| Crystal | Case | Functional | Remark | Result |
|---|---|---|---|---|
| gaseous VI3 | name: vanadium triiodide | ωB97M-V//ωB97X-D3(BJ) | spin-contaminated | V 3d contribution to the hole orbital after ionisation without geometry relaxation 63 %; I 5p contribution to the hole orbital after ionisation without geometry relaxation 35 %; r_rms of the orbital vacated on vertical ionisation 1.7 Å |
| electron-induced dipolar dissociation of gaseous TiCl3(OSiH3) into Cl⁻ and TiCl2(OSiH3)⁺ | - | ωB97M-V//ωB97X-D3(BJ) | not checked against measurements | thermochemical threshold at 0 K 8.66 eV |
| the gas-phase dissociative ionization e⁻ + SiCl3(OSiH3) → SiCl2(OSiH3)⁺ + Cl + 2 e⁻ | - | PBE0-D3(BJ)//ωB97X-D3(BJ) | not checked against measurements | thermochemical threshold at 0 K 12.07 eV |
| borophosphosilicate glass with three B and two P to 14 Si (modelled as Si28B6P4O75) | one CO molecule, at one cell's lowest site, centred 3.15 Å from the nearest atom of the undisturbed glass, closest contact C to B 2.90 Å | r²SCAN on r²SCAN+rVV10 geometries | not checked against measurements; the glass is a bond-switching model | binding energy of the dissolved species in the host (free gas as zero, negative if bound) -0.10 eV |
| bare a-InGaZnO4 surface | F atom (bonded to Mo; one of 4 alike) of intact adsorbed MoF6, adsorbate coverage of 0.86 per nm² | HSE06 ΔSCF on r²SCAN+rVV10 geometries | not checked against measurements; one small patch, and a learned potential made the glass; partly dissociated, with a bond stretched by over 18%; a bond of the surface opens; less sure, as electrons probably drifted into a level that the hole pulls down | F 1s core-level shift with respect to Mo-bound F in gaseous MoF6 -1.99 eV |
| isolated neutral Ne–Mg atom pair | state: lowest found, energy reference: free atoms | scalar-relativistic Hartree-Fock | not checked against measurements | E_int at R = 0.35 Å 843.3 eV; E_int at R = 0.4 Å 595.7 eV; E_int at R = 0.45 Å 433.5 eV; E_int at R = 0.5 Å 325.2 eV; E_int at R = 0.6 Å 200.7 eV; E_int at R = 0.7 Å 139.4 eV |
| Ti-doped polar orthorhombic HfO2 (Pca2₁) with Ti on 6.25% of cation sites | (001) film, 0% biaxial strain, Hf30Ti2O64 SQS cell, single domain, axis 1 = long axis, axis 3 ∥ P (fluorite reference) | r²SCAN+rVV10 | not checked against measurements | C44 96 GPa; C55 92 GPa; C66 138 GPa |
| gaseous Sn(iPr-amd)2 | iPr-amd: N,N'-diisopropylacetamidinato | PBE0-D3(BJ) | - | permanent electric dipole moment 1.83 D; HOMO energy level -5.48 eV; calculated HOMO-LUMO energy gap 5.20 eV; E_ZPE 1283.8 kJ mol⁻¹; standard molar entropy at 298 K 734 J/(mol K); harmonic vibrational frequency of the most intense IR band 1596 cm^-1 |